Simulation summary

BaHI in P4/nmm / DD-RSH-CAM with spin-orbit coupling / theoretical excess of the least direct gap over the band gap by DD-RSH-CAM 0.00 eV
LiAlGeSe4 in I-4 / r²SCAN+rVV10 / density 4.16 g/cm³ / energy above competing phases 43 meV/atom / cohesive energy 3.69 eV/atom
NaDyTi$_{2}$O$_{6}$ in R3, U: 5, valence: 3 / r²SCAN+U, with Dy³⁺ and U = 5 eV / position of the highest filled 4f level by r2SCAN+U -1.7 eV / position of the lowest empty 4f level by r2SCAN+U 4.6 eV
B3 magnesium selenide / HSE06 / theoretical band gap 3.62 eV; vs expt.: band gap 4.0 eV (zincblende)
Sr$_{3}$OI$_{3}$Br in P$\bar{1}$ / r²SCAN+rVV10 / theoretical band gap 3.89 eV
TlUVO$_{6}$ in P2$_{1}$/c / r²SCAN (remark: without LO-TO splitting) / highest zone-center phonon frequency 991 cm-1
B1 barium oxide / r²SCAN, averaged at 300 K / mean hole mass 1.05 mₑ
LiAu$_{2}$Sn in Pmmn / linear response in r²SCAN / electron-phonon coupling λ 0.52
Ti$_{2}$Ge$_{2}$SbTe in P4/nmm / r²SCAN / formation energy -0.53 eV/atom
LuBiMoO$_{6}$ in Pca2$_{1}$ / PBEsol / formation energy -2.31 eV/atom
Ba$_{2}$Hg in I4/mmm / r²SCAN / formation energy -0.43 eV/atom
irarsite (IrAsS) in P2$_{1}$3, temperature: 300 / PBEsol / lattice thermal conductivity in its best direction at 300 K by the Boltzmann equation in PBEsol 39.92 W/(m K) / lattice thermal conductivity in its worst direction at 300 K by the Boltzmann equation in PBEsol 39.92 W/(m K) / ratio of the best direction's lattice thermal conductivity to the worst's at 300 K by the Boltzmann equation in PBEsol 1.00 / mean lattice thermal conductivity with one isotope of each element at 300 K by the Boltzmann equation in PBEsol 40.40 W/(m K) / mean width of the phonons, as a share of their frequency, at 300 K by the Boltzmann equation in PBEsol 0.2 % / free path beyond which half of the heat is carried at 300 K by the Boltzmann equation in PBEsol 203.1 nm